According to ωB97M-V//r2SCAN+rVV10, the reaction O-H* + O-W(NtBu)2(NMe2)* → (O)2W(NtBu)2* + HNMe2 (later ligand exchange; following O-H* + W(NtBu)2(NMe2)2 → O-W(NtBu)2(NMe2)* + HNMe2; the grafted W is bonded to one O of the surface) on amorphous SiO2 with 4.1 OH per nm² (1.45 nm² cell) (remark: r2SCAN+rVV10 missed its lab check on barriers; may be largely strain; one patch of a glass that a learned potential made) has a forward activation energy of 0.72 eV, a barrier for the back reaction of the adsorbed products of 0.84 eV and an overall activation energy, largest rise from any state to a later one, with desorption included of 0.84 eV. At the RPBE//r2SCAN+rVV10 level, the etch step (*GeH)(*Si)2SiF + HF(g) → (*Si)2SiF2 + *GeH2 (HF breaking the Si-Ge dimer bond) on dimerized Si0.5Ge0.5(100)-(2×1) with all dimer atoms singly capped by hydrogen (reacting Si initially bonded to F (1.62 Å), Si (2.35 Å), Si (2.36 Å) and Ge (2.46 Å), breaking the 2.46 Å bond, cell area 1.22 nm²) (remark: r2SCAN+rVV10 missed its lab check on barriers; one random arrangement of the alloy) shows an activation energy from the adsorbed state of 1.36 eV, a transition-state energy minus the sum of the isolated reactant energies of 1.31 eV and an Ea (reverse) of 2.25 eV. At the RPBE//r2SCAN+rVV10 level, the reaction N-H* + HfCl4 → N-HfCl3* + HCl (first ligand exchange) on AlN(10-10), with one NH2 on each top Al and one H on each top N (0.93 nm² cell) (remark: r2SCAN+rVV10 missed its lab check on barriers; other bonds change too) shows an activation energy from the adsorbed state of 0.79 eV, a ΔE‡ measured from the infinitely separated reactants of 0.34 eV, a reverse barrier from an intermediate of 0.54 eV and an overall activation energy, largest rise from any state to a later one, with desorption included of 1.00 eV. At the rev-vdW-DF2 on r2SCAN+rVV10 geometries level, the reaction Al-O + H2 → Al-H + H-O of one molecule with one Al-O bond in a-Al2O3 (for cleavage of one 1.72 Å bond selected for a low transition-state energy, where the attacked Al has 4 O neighbors and the departing O has 3 Al neighbors, with angles of 127° and 148° to the bond at that O) (remark: barely checked against measurements; a learned potential made the glass; other bonds change too; probably about 0.2 eV too low, to judge by coupled cluster on molecules; the search is unsure in glasses with a metal; the attacked bond doesn't fully break; a higher saddle may lie on the way) shows a ΔE‡ relative to the molecule's lowest minimum beside the bond of 0.81 eV. At the RPBE//r2SCAN+rVV10 level, the etch step (*N)2SiF2 + HF(g) + MeOH(g) → (*N)SiF3 + *NH + CH3OH(g) (HF breaking the Si-N back bond, with MeOH as the proton's relay; once the site has reacted with 1 HF; the site also has a dative bond to *NH2) on NH2/NH-terminated β-Si3N4(0001) (6.0 NH2/nm², 6.0 NH/nm²) (simulation box with 1.50 nm² in-plane area) (remark: r2SCAN+rVV10 missed its lab check on barriers; a lower adsorbed state, with the proton already passed, may exist; a lower path may exist) shows an activation energy from the adsorbed state of 1.75 eV. According to RPBE//r2SCAN+rVV10, the etch step CHF3(g) → CHF2 (on 1 Si) + F (on 1 Si) (CHF3 breaking its C-F bond) on bare Si(100) with tilted surface dimers in a p(2×2) arrangement (periodic surface cell, 1.18 nm² in area) (remark: not checked against measurements) has an activation energy from the adsorbed state of 0.80 eV, a relative energy of the transition state, with the separated reactants as zero of 0.89 eV, an Eb,rev of 2.97 eV and an overall activation energy, taken as the largest climb from any state to a later one of 0.89 eV. At the HSE06-D3(BJ)//r2SCAN+rVV10 level, the ligand transfer F* + SiCl(CH3)3 → Cl* + SiF(CH3)3, which hands Cl to the added Al atom (originally bonded to 5 F) on α-AlF3(01-12) with a single AlF3 ad-unit (periodic surface cell, 1.92 nm² in area) (remark: r2SCAN+rVV10 missed its lab check on barriers; the barrier may be largely the molecule's release from another site) shows an activation energy from the adsorbed state of 1.84 eV, a relative energy of the transition state, with the separated reactants as zero of 0.76 eV, an ETS − E_products(ads) of 1.44 eV and an overall energy barrier, desorption included (largest energy rise from any state to any later state) of 1.84 eV. At the rev-vdW-DF2//r2SCAN+rVV10 level, the reaction BuSH → SBu* + H* (by S-H scission; BuSH = butanethiol) on bare Ru(0001) (1.01 nm² cell) (remark: r2SCAN+rVV10 missed its lab check on barriers) shows an activation barrier from the adsorbed state of 0.13 eV and a transition-state level, with the zero of energy at the separated reactants of -1.64 eV. At the r2SCAN+rVV10 level, the etch step SF4(g) → F (on 1 Ge) + SF3 (on 1 Ge) (SF4 breaking its S-F bond) on clean germanium (100) surface with buckled dimers in a p(2×2) arrangement (simulation box with 1.28 nm² in-plane area) (remark: not checked against measurements; no saddle was found; the barrier from the intact adsorbed state is unknown) shows an activation energy Ea referenced to the path's starting point of 0.00 eV. At the ωB97M-V//r2SCAN+rVV10 level, the reaction O-H* + Ru(chd)(CO)3 → O-Ru(CO)3(chd·H)* (Ru(chd)(CO)3 = tricarbonyl(1,3-cyclohexadiene)ruthenium) on a-HfO2 (6.7 OH/nm²) (1.19 nm² of surface per supercell) (remark: r2SCAN+rVV10 missed its lab check on barriers; a lower path may exist; one patch of a glass that a learned potential made) shows an activation barrier from the adsorbed state of 2.38 eV and a transition-state level, with the zero of energy at the separated reactants of 1.25 eV. According to optB88-vdW//r2SCAN+rVV10, the reaction C4H9S* + H2O → BuSH + OH* at a full inhibitor layer of butanethiol (bound by BuSH + OH* → C4H9S* + H2O; 2.7 per nm²) on amorphous TiO2 with 4.1 OH per nm² (1.46 nm² cell) (remark: r2SCAN+rVV10 missed its lab check on layers' densities and losses; one patch of a glass that a learned potential made) has an activation barrier from the adsorbed state of 0.64 eV, a transition-state level, with the zero of energy at the separated reactants of -0.14 eV, a ΔEr for forming the adsorbed products from the non-interacting reactants of -0.80 eV, a reaction energy including product desorption, relative to the separated reactants of 0.34 eV and an E_des of the gaseous product of 1.14 eV.